Simulation summary

Calculations on the reaction Ni(PF3)4* → Ni(PF3)3* + PF3* on Al-terminated Ni2Al3(10-11) with harmonic transition-state theory on r2SCAN+rVV10//rev-vdW-DF2 (remark: the same calculation in rev-vdW-DF2 missed its lab check on barriers; only an estimate, as no saddle converged) yield a log10 of the forward rate constant in s⁻¹ at 200 °C of 3.2, a log10 of the forward rate constant in s⁻¹ at 300 °C of 4.9, a log10 of the forward rate constant in s⁻¹ at 400 °C of 6.1 and a log10 of the reactive sticking probability at 300 °C of -7.4.

Calculations on an extra Mn atom in porous organosilicate glass (SiCOH) with two methyl groups to three Si (charge +2, mean over cells' lowest sites) with r²SCAN (remark: this method missed its lab check; the glass is a bond-switching model) yield a minimum interatomic distance to Mn of 2.15 angstrom.

Calculations on the reaction Zr(CH3CH(CH2)CH3)CpCl2* → Zr(CH3C(CH2)CH3)CpCl2* + H* on Al-terminated D023-ZrAl3(110) with harmonic transition-state theory on optB88-vdW//rev-vdW-DF2 (remark: the same calculation in rev-vdW-DF2 missed its lab check on barriers; the barrier may be too low, as DFT didn't follow the whole path) yield a log10 of the forward rate constant in s⁻¹ at 200 °C of 9.5, a log10 of the forward rate constant in s⁻¹ at 300 °C of 10.1 and a log10 of the forward rate constant in s⁻¹ at 400 °C of 10.5.

Calculations on the reactant complex of the gas-phase protolysis WO(NH2)2Cl2 + NH3 → WO(NH2)3Cl + HCl (singlet) with r2SCAN-D4//ωB97X-D3(BJ) (remark: not checked against measurements) yield an enthalpy relative to the separated reactants at 298 K of -70.5 kJ mol⁻¹.